Simulation summary

formula; symmetry; case; theory; result
strontium aluminum oxide SrAl2O4; P21/m, no. 11; -; PBEsol; static dielectric constant 10.3
SrCa2NSb; P4/mmm; -; HSE06; volume 24.5 Å³/atom
beryllium zinc cadmium selenide Be4ZnCdSe6; P1, no. 1; -; MACE-MPA-0 (machine-learned potential); bulk modulus 67 GPa
β-ZrSi; -; [010] axis strained uniaxially by +1.2%; r2SCAN; "longest distance from Zr to its first shell of neighbours 2.931 Å; mean transverse strain -0.220 %"